{"compound": "AlCaCu", "space_group": "Pnma", "system": "(100)-oriented surface, film 10.5 angstroms in thickness", "method": "r2SCAN", "WF [eV]": 3.91}
{"compound": "CaRh2B2", "space_group": "Fddd", "system": "(010) surface, 6.9 Å film", "method": "rMS-RPBEl", "WF [eV]": 3.95}
{"compound": "La3Cu4P4O2", "space_group": "I4/mmm", "system": "(101) surface, 7.9 Å film", "method": "N12", "WF [eV]": 3.97}
{"compound": "AlMg2Pt3", "space_group": "Cmmm", "system": "(010)-oriented surface, film 18.5 angstroms in thickness", "method": "HSE06", "WF [eV]": 4.49}